Calculated properties

HSE06 hybrid DFT gives a defect pair of a germanium atom occupying an aluminum lattice site and a calcium atom occupying an aluminum lattice site in alpha-Al₂O₃ in R3̄c (charge +1, spin 1/2, about C1 symmetry, nucleus: Ca with 6 O at 2.06 to 2.37 Å, part of the defect, 4.08 Å from the atom with the most spin) (remark: the isotropic part lacks core polarization) an isotropic hyperfine coupling constant a_iso of ⁴³Ca of -12.2 MHz and an anisotropic ⁴³Ca hyperfine constant b (A∥ = a + 2b) of -3.52 MHz.
HSE06 hybrid DFT gives a defect pair of a calcium atom occupying an aluminum lattice site and a calcium atom occupying an aluminum lattice site in wurtzite AlN in P6₃mc (charge -1, spin 1/2, about Cs symmetry, nucleus: Ca with 5 N at 2.17 to 2.81 Å, part of the defect, 2.27 Å from the atom with the most spin) (remark: the isotropic part lacks core polarization) an isotropic hyperfine coupling constant a_iso of ⁴³Ca of -0.19 MHz and an anisotropic ⁴³Ca hyperfine constant b (A∥ = a + 2b) of -2.11 MHz.